First-principles data

compound, case, method, remark, result
gas-phase reaction Ru(CH2CHCH2)2(cod) → Ru(cyclo[CH2CH2CHCHCH2CHCHCH])(CH2CHCH2) + CH3CHCH2, "cod: 1,5-cyclooctadiene", r2SCAN-D4//PBE0-D3(BJ), the same calculation in ωB97M-V missed its lab check on main-group barriers, "transition-state enthalpy relative to reactants at 298 K, one step 239.8 kJ mol⁻¹"
gas-phase reaction PH2(nPr) → PH3 + propene, -, ωB97M-V//PBE0-D3(BJ), not checked against measurements, "HTS − H_reactants at 298 K, single step 299.0 kJ mol⁻¹; Gibbs activation energy of the one-step reaction at 298 K and 1 bar 298 kJ mol⁻¹; Gibbs activation energy of the one-step reaction at 500 K and 1 bar 296 kJ mol⁻¹; Gibbs activation energy of the one-step reaction at 700 K and 1 bar 295 kJ mol⁻¹"